Simulation summary

When orthorhombic Mn1 O1 Se1 in No. 62 (at 300 K) is calculated with r2SCAN+rVV10, the median group velocity of heat-carrying phonons along the direction of highest thermal conductivity is 2.6 km/s and the median τph (heat carriers, highest-κ direction) is 28 ps.
When Y2(CO3)3 in I213 is calculated with r²SCAN (remark: signs depend on the cell's orientation), the ionic part of the EO coefficient r41 is -0.03 pm/V.
We ran r²SCAN on orthorhombic zinc orthoarsenite in No. 55 and found that its first-neighbor distance r(As–O) is 1.77 Å and its first-neighbor distance r(Zn–O) is 1.93 Å.
We ran r²SCAN on trigonal F4 Na1 Tl1 in No. 152 and found that its largest phonon frequency in the Brillouin zone is 467 cm⁻¹, its highest LO phonon frequency at Γ is 467 cm⁻¹, its average phonon wavenumber is 226 cm⁻¹, its Debye temperature ΘD based on the mean phonon frequency ⟨ω⟩ is 433 K, its largest phonon DOS gap is 0 cm⁻¹ and its zero-point energy (ZPE) is 42.0 meV/atom.
When La2SnO5 in Pnma is calculated with r²SCAN, the ε∞ is 4.13, the ionic dielectric constant is 16.2, the refractive index n is 2.03, the Δn is 0.030, the normal-incidence reflectivity from ε∞ is 0.116 and the αe is 15.1 Å³ per formula unit.
When Nb7B6C3 in Cmmm is calculated with r²SCAN, the rms vibrational amplitude of C in the a direction at 298 K is 0.059 Å, the r.m.s. amplitude of vibration of carbon parallel to the b axis at 298 K is 0.057 Å and the r.m.s. amplitude of thermal vibration of C along the c-axis at T = 298 K is 0.060 Å.
When n-type carriers in rhombohedral Ba1 F6 Se1 in No. 166 is calculated with r2SCAN with spin–orbit coupling, the Seebeck coefficient α for a doping density of 1e+18/cm³ at 900 K is -821 uV/K, the Seebeck coefficient α for a doping density of 1e+19/cm³ at 900 K is -623 uV/K, the Seebeck coefficient α for a doping density of 1e+20/cm³ at 900 K is -424 uV/K and the Seebeck coefficient α for a doping density of 1e+21/cm³ at 900 K is -227 uV/K.
We ran r2SCAN+rVV10 on monoclinic In3 Rb1 S5 in No. 10 and found that its largest phonon frequency in the Brillouin zone is 353 cm⁻¹, its highest LO phonon frequency at Γ is 353 cm⁻¹, its average phonon wavenumber is 174 cm⁻¹, its Debye temperature ΘD based on the mean phonon frequency ⟨ω⟩ is 334 K, its largest phonon DOS gap is 0 cm⁻¹ and its zero-point energy (ZPE) is 32.4 meV/atom.
When TiGeSe4 in Cmc21 is calculated with r2SCAN+rVV10 and r2SCAN, the wavenumber of the most intense infrared band is 234 cm⁻¹, the intensity of the strongest infrared line is 546 km/mol, the IR intensity summed over all modes is 1064 km/mol and the wavenumber of the highest-lying longitudinal polar phonon is 335 cm⁻¹.
We ran r²SCAN on TaRu3 in P-6m2 (at 600 K) and found that its median mean free path of heat-carrying phonons is 8.0 nm, its median group velocity of heat-carrying phonons is 2.2 km/s and its median τph (heat carriers) is 3.3 ps.
When rhombohedral Hf1 O6 Sc2 V1 in No. 146 is calculated with r2SCAN+U and HSE06 (remark: signs depend on the cell's orientation), the piezoelectric stress constant (e11) is 0.17 C/m², the piezoelectric stress constant (e14) is 0.16 C/m², the piezoelectric stress constant (e15) is -0.18 C/m², the piezoelectric stress constant (e22) is -0.07 C/m², the piezoelectric stress constant (e31) is -0.09 C/m² and the piezoelectric stress constant (e33) is 0.14 C/m².
When free holes in monoclinic Ba1 Cl1 N3 in No. 11 is calculated with HSE06 with spin–orbit coupling (remark: The holes are so heavy that they may hop rather than move in bands, which the calculation assumes), the maximum S²σ/τ at 300 K is 13 ×10¹⁰ W/(m K² s), the maximum S²σ/τ at 600 K is 17 ×10¹⁰ W/(m K² s) and the maximum S²σ/τ at 900 K is 16 ×10¹⁰ W/(m K² s).